P at the Σ5 (001) twist grain boundary in fcc Ir, one solute atom per 0.74 nm² / PBEsol (remark: the same calculation in r2SCAN missed its lab check) / segregation energy at the most stable site, relative to a substitutional site in bulk Ir (negative = favorable segregation): -1.50 eV